Simulation summary

monoclinic hafnium dioxide, (N_O–N_O) defect complex, on the O site with 4 Hf neighbours at a mean 2.20 Å and the O site with 4 Hf neighbours at a mean 2.20 Å, net spin 1 μB at charge -1 and 0 μB at charge -2, in a metastable form at charge -2
functional: HSE06
remark: one charge is never the lowest (negative U); the pair isn't bound at some charges; such values missed their lab check
Franck–Condon energy EFC in final charge state -1, from the ground-state geometry of initial charge state -2: 1.00 eV
mean number of phonons emitted (Huang–Rhys factor) on relaxing in charge state -1 from the charge -2 geometry: 30
ħΩ (charge -1, -1/-2 configuration coordinate): 27 meV
Franck–Condon energy EFC in final charge state -2, from the ground-state geometry of initial charge state -1: 1.16 eV
mean number of phonons emitted (Huang–Rhys factor) on relaxing in charge state -2 from the charge -1 geometry: 32
ħΩ (charge -2, -1/-2 configuration coordinate): 31 meV

α-cristobalite SiO2(101) with 4.9 F per nm², C atom (bonded to 3 H and N; one of 4 alike) of intact adsorbed SiMe2(NMe2)2, coverage 0.61 per nm²
functional: HSE06 ΔSCF on r2SCAN+rVV10 geometries
remark: not checked against measurements
change in C 1s binding energy from that of C bonded to one N and 3 H in bis(dimethylamino)dimethylsilane vapour: 0.88 eV